Calculations on Ni solute atom at the [1-10]-axis Σ3 symmetric tilt CSL boundary on the (111) plane of bcc Mo (1 solute atom per 0.69 nm²) with GGA-PBEsol (remark: only its sign in r2SCAN was checked against measurements) yield a ΔW_sep per solute atom (Rice-Wang), solute at the most stable site of either fracture surface, negative for embrittlement of 0.32 eV.

Calculations on H2 adsorbed at the bare (-111) face of monoclinic HfO2 (molecularly adsorbed at 0.76 per nm²) with r2SCAN+rVV10 yield an adsorption energy E_ads (negative = exothermic) of -0.21 eV.

With transition-state theory with Eckart tunneling on ωB97M-V//ωB97X-D3(BJ), we obtain for the gas-phase ligand exchange WOCl4 + Al(N(CH3)2)3 → WO(N(CH3)2)Cl3 + Al(N(CH3)2)2Cl (remark: not checked against measurements; in ωB97M-V at 300 °C it's limited by collisions, so only an upper bound; overstated, as the saddle lies below the reactants) a log₁₀ reaction probability per collision (100 °C, high-pressure limit) of 0.0, a log₁₀ reaction probability per collision (200 °C, high-pressure limit) of 0.0, a log₁₀ reaction probability per collision (300 °C, high-pressure limit) of 0.0 and a log₁₀ reaction probability per collision (400 °C, high-pressure limit) of 0.0.

With harmonic transition-state theory on r2SCAN+rVV10//rev-vdW-DF2, we obtain for the surface reaction IrF5_ads → IrF4_ads + F_ads on IrAl(110), Al/Ir termination (remark: the same calculation in rev-vdW-DF2 missed its lab check on barriers) a log10 of the forward rate constant in s⁻¹ at 200 °C of 9.6, a log10 of the forward rate constant in s⁻¹ at 300 °C of 10.2, a log10 of the forward rate constant in s⁻¹ at 400 °C of 10.6 and a common logarithm of the rate constant of the back reaction in s⁻¹ per site, at 300 °C and unit coverages of -0.4.

With r2SCAN-D4//ωB97X-D3(BJ), we obtain for the gas-phase reaction CH3CH2SH + Si(NH2)(OSiH3)3 → NH3 + Si(OSiH3)3(SCH2CH3) (second reactant: a molecular model of an amino group on oxide; surface modeled: silicon oxynitride) (remark: not checked against measurements) an activation enthalpy at 298 K relative to the separated reactants on the singlet surface of 91.0 kJ mol⁻¹.

Calculations on N on O's site in amorphous In-Ga oxide (In:Ga = 2:1) (at an O site originally bonded to In at 2.14 Å, In at 2.16 Å, In at 2.20 Å, In at 2.38 Å, Fermi level at the conduction band minimum, against ½N2 and ½O2) with r²SCAN (remark: a learned potential made the glass; not checked against measurements, and a related check on crystals missed; one site in one model) yield a charged-state formation energy (q = +1) of 5.02 eV and a charged-state formation energy (q = -1) of 4.02 eV.

Calculations on methoxo(methyl)bis(methylcyclopentadienyl)hafnium adsorbed on a full inhibitor layer of butanethiol (bound by BuSH → C4H9S* + ½ H2; 5.7 per nm²), less one molecule per cell, on bare Ru(0001) (1.57 nm² cell, gas at 10 Pa) with transition-state theory on r2SCAN+rVV10 (remark: not checked against measurements; with estimated vibrations) yield a log10 θeq of the intact molecule at 250 °C, neglecting reactions of -8.3.

Calculations on interstitial C next to interstitial O in diamond cubic Si (Fd-3m) (charge +1, Cs symmetry, local vibrational mode: the 2nd highest of 4) with r²SCAN yield a harmonic vibrational frequency of 802 cm^-1, a harmonic vibrational frequency (64-site supercell, single k-point) of 797 cm^-1, a harmonic frequency with ¹³C substituted for ¹²C at the defect C atom of 780 cm^-1 and a harmonic wavenumber for ²⁸Si → ³⁰Si substitution at a site 1.79 Å from the C atom of the defect of 797 cm^-1.